Computed values

beta-PdCu
functional: MS-B86bl
remark: doubtful: the average over energy may be far from the value at the Fermi level itself, and can even change the other way
density of states within about 0.4 eV of the Fermi level: 1.115 states/eV per atom

zircon scandium orthovanadate, O-site S (S_O), sublattice concentration 1/24
functional: HSE06
lattice constant c: 6.161 Å
mean distance from the doped site to its nearest neighbour: 2.044 Å
change in volume per atom: 3.586 %